Crystal, Symmetry, Case, Method, Remark, Result
free-standing 2H-MoTe2 monolayer with Al at the Mo site, -, -, r²SCAN+rVV10 + spin-orbit coupling, such values missed their lab check, (−/2−) defect level above the top of the valence band 1.17 eV; (−/2−) defect level below the bottom of the conduction band -0.14 eV; (-1/-2) charge transition level relative to the vacuum level -3.77 eV
"adsorbed O atom on suspended monolayer SnSe with the puckered, black-phosphorus-like structure", -, -, r²SCAN+rVV10 + spin-orbit coupling, the same atoms are lower as another defect; an unsure charge correction; such values missed their lab check, (0/2−) defect level above the top of the valence band 0.79 eV; (0/2−) defect level below the bottom of the conduction band 0.51 eV; (0/-2) charge transition level relative to the vacuum level -3.86 eV
anatase titanium(IV) oxide, I4_1/amd, N at an interstitial site (N_i), r²SCAN with HSE06 band edges, a lower state may be missing; an unsure finite-size correction; the host's gap is unsure, (5+/3+) defect level above the top of the valence band 1.29 eV; (5+/3+) defect level below the bottom of the conduction band 2.34 eV
Ta3N5, Cmcm, "W on Ta's site, on the 8f site with 6 N neighbours at a mean 2.09 Å", G₀W₀@r²SCAN + r²SCAN relaxation energies, "spin-orbit coupling matters here, and is left out; less sure for a partly filled d or f shell; not converged with the cell's size; not checked against measurements", (+/0) defect level above the top of the valence band 2.04 eV
orthorhombic germanium(II) selenide, -, Sn at the Se position (Sn_Se), hybrid DFT (HSE06), a charge may not be stable, (0/−) defect level above the top of the valence band 0.81 eV; (0/−) defect level below the bottom of the conduction band 0.56 eV; (−/2−) defect level above the top of the valence band 0.81 eV; (−/2−) defect level below the bottom of the conduction band 0.55 eV
o-hafnium dioxide, Pca2_1, "Hf vacancy (V_Hf), μ_tot(q = -1) = 1 μB, μ_tot(q = -2) = 0 μB", HISS, this method missed its lab check, (−/2−) defect level above the top of the valence band 2.42 eV; (−/2−) defect level below the bottom of the conduction band 4.55 eV
substitutional P on the S site in freestanding 1T-ZrS2 monolayer, -, -, hybrid DFT (HSE06), one charge is never the lowest in HSE06 (negative U); such values missed their lab check, (+/0) defect level above the top of the valence band 1.08 eV; (+/0) defect level below the bottom of the conduction band 0.98 eV; (+1/0) charge transition level relative to the vacuum level -6.03 eV; (0/−) defect level above the top of the valence band 0.76 eV; (0/−) defect level below the bottom of the conduction band 1.29 eV; (0/-1) charge transition level relative to the vacuum level -6.35 eV
interstitial Ir in amorphous HfSiO4, -, average of the lowest-energy sites of the cells, PBEsol on r²SCAN geometries, not checked against measurements; a learned potential made the glass, (3+/+) defect level above the top of the valence band 1.14 eV; (+/−) defect level above the top of the valence band 2.35 eV
bixbyite In2O3, Ia-3, "P on O's site, net spin 1 μB at charge +2 and 0 μB at charge +1", HISS, it has rearranged away from the named sites; one charge is never the lowest (negative U); this method missed its lab check, (2+/+) defect level above the top of the valence band 2.03 eV; (2+/+) defect level below the bottom of the conduction band 1.52 eV
wurtzite AlN, P63mc, Y on Al's site, DD-RSH-CAM, -, (+/0) defect level above the top of the valence band 0.76 eV; (+/0) defect level below the bottom of the conduction band 5.64 eV
cubic Y2O3, Ia-3, interstitial W, DD-RSH-CAM, "a lower state may be missing; spin-orbit coupling matters here, and is left out; less sure for a partly filled d or f shell; an unsure finite-size correction; a charge may not be stable; the host's gap may be too wide; this method missed its lab check", (6+/5+) defect level above the top of the valence band 2.44 eV; (6+/5+) defect level below the bottom of the conduction band 4.64 eV
rock-salt magnesium monoxide, -, Ti at an interstitial site (Ti_i), r²SCAN with HSE06 band edges, a lower state may be missing; less sure for a partly filled d or f shell; the host's gap may be too narrow, (2+/+) defect level above the top of the valence band 4.90 eV; (2+/+) defect level below the bottom of the conduction band 1.64 eV; (+/0) defect level above the top of the valence band 6.34 eV; (+/0) defect level below the bottom of the conduction band 0.19 eV